Simulation summary

1. α-cristobalite SiO2(101) with 4.9 single silanols per nm², band of the antisymmetric C-H stretch of CH3 bonded to Ga (4 modes per cell) at the reacting site after the step Hf-O-H* + GaMe3 → Hf-O-GaMe2* + CH4 (earlier: HfCl4 binds at O-H and loses Cl as HCl, then H2O replaces the grafted group's Cl with OH, releasing HCl (three times)), 1.6 nm² cell: PBEsol (remark: the product may have lower forms) mean length of the stretching bonds 1.102 Å